According to HSE06 hybrid DFT, gallium on the arsenic site near the interface of Al₂O₃ on cation-terminated In₀.₅Ga₀.₅As(001) (cation-terminated In₀.₅Ga₀.₅As(001)/Al₂O₃, lower face, interface 2, 0.7 Å inside the In₀.₅Ga₀.₅As, 2 Ga + 2 In site coordination) (remark: one site in one model; the defect moves or rebonds away from this site) has an integrated spin density in charge state +2 of 0.00 μB, a nearest-neighbour distance of the Ga atom (Ga–O), q = +2 of 1.865 Å and a q_IAO(Ga), charge state +2 of 0.63 e. At the rev-vdW-DF2 on r2SCAN+rVV10 geometries level, one C atom on free-standing graphene with a four-atom hole (one C and its three neighbours) (at its landing site) (remark: bonds of the sheet break open) shows a net spin moment of 1 μB. At the HSE06 hybrid DFT level, the arsenic vacancy (V_As) close to the interface of indium-terminated InAs(001) with Al₂O₃ (8.2 Å into the InAs from interface 2, the lower cation-terminated (001) face of InAs against Al2O3, at a site bonded to 4 In) (remark: one site in one model) shows an integrated spin density in charge state +1 of 0.00 μB and a shortest In···In separation across the vacancy, charge state +1 of 3.15 Å. According to HSE06 hybrid DFT, a Ga-site vacancy close to the HfO₂/GaN(0001) interface (6.1 Å into the GaN from interface 1 (Ga-face (0001) GaN against HfO₂), site bonded to 4 N) (remark: one site in one model) has an integrated spin density in charge state 0 of 3 μB, a shortest N···N separation across the vacancy, charge state 0 of 3.31 Å and a largest atomic Hirshfeld spin population, on N, charge state 0 of 0.72 μB. According to HSE06 hybrid DFT, a near-interface Si vacancy in Al₂O₃/Si(001) (8.6 Å into the Si from interface 2, the lower (001) face of Si against Al2O3, at a site bonded to 4 Si) (remark: one site in one model) has an integrated spin density in charge state +1 of 1 μB, a shortest Si···Si separation across the vacancy, charge state +1 of 3.14 Å and a largest atomic Hirshfeld spin population, on Si, charge state +1 of 0.48 μB. According to HSE06 hybrid DFT, a gallium dangling bond back-bonded to three N atoms with an O atom added, near the interface of Al₂O₃ on Al₀.₂₅Ga₀.₇₅N(0001) (0.8 Å inside Al₀.₂₅Ga₀.₇₅N from interface 1, Al₂O₃/Al₀.₂₅Ga₀.₇₅N on the (0001) Ga face) (remark: one site in one model; the passivant also bonds to other atoms) has an integrated spin density in charge state 0 of 1 μB, a nearest-neighbour distance of the O atom (O–Al), q = 0 of 1.871 Å, a q_IAO(O), charge state 0 of -0.49 e and a largest atomic Hirshfeld spin population, on O, charge state 0 of 0.70 μB. According to HSE06 hybrid DFT, V_O near the interfaces of a Hf₀.₅Zr₀.₅O₂/SiO₂ bilayer on Si(001) (0.1 Å into the amorphous Hf0.5Zr0.5O2 from interface 2, the first interface of SiO2 with Hf0.5Zr0.5O2, at a site bonded to 1 Si + 2 Zr) (remark: one site in one model) has an integrated spin density in charge state 0 of 0.00 μB and a d_min(Si-Zr) across the vacancy, q = 0 of 2.81 Å. According to HSE06 hybrid DFT, an N vacancy with added Cl near the interface of SiO2 on the polar faces of GaN (1.3 Å into the GaN from interface 1, the Ga face, (0001), of GaN against SiO2) (remark: one site in one model) has an integrated spin density in charge state 0 of 0.00 μB, a nearest-neighbour distance of the Cl atom (Cl–Ga), q = 0 of 2.352 Å and a q_IAO(Cl), charge state 0 of 0.01 e. According to HSE06 hybrid DFT, V_Si near the interface of SiO₂ on the 4H polytype of SiC, (112̄0) face (distance to interface 1: 6.8 Å, within 4H-SiC, site coordination: 4 C) (remark: one site in one model; the defect moves or rebonds away from this site) has an integrated spin density in charge state +2 of 0.00 μB and a shortest C···C separation across the vacancy, charge state +2 of 1.51 Å. At the HSE06 hybrid DFT level, a near-interface V_As in a pseudomorphic In₀.₅Ga₀.₅P/GaAs(001) heterostructure (depth 4.9 Å in GaAs from interface 1, 4 Ga nearest neighbours) (remark: one site in one model) shows an integrated spin density in charge state +1 of 0.00 μB and a shortest Ga···Ga separation across the vacancy, charge state +1 of 2.95 Å. According to HSE06 hybrid DFT, Al_Si near the interface of the SiO₂-capped polar faces of Al₀.₂₅Ga₀.₇₅N (1.7 Å into amorphous SiO₂ from interface 1 (metal-polar Al₀.₂₅Ga₀.₇₅N(0001)/SiO₂), site bonded to 4 O) (remark: one site in one model) has an integrated spin density in charge state -1 of 0.00 μB, a nearest-neighbour distance of the Al atom (Al–O), q = -1 of 1.723 Å and a q_IAO(Al), charge state -1 of 1.35 e. According to HSE06 hybrid DFT, a Si dangling bond (backed by three Si, a centre of the Pb family) with added S near the interface of interface model 3 of SiO₂ on Si(001) (0.9 Å from interface 1 on the Si side) (remark: one site in one model; the passivant also bonds to other atoms; its rebonding leaves an atom further out short of a bond) has an integrated spin density in charge state +1 of 0.00 μB, a nearest-neighbour distance of the S atom (S–Si), q = +1 of 2.097 Å and a q_IAO(S), charge state +1 of -0.38 e.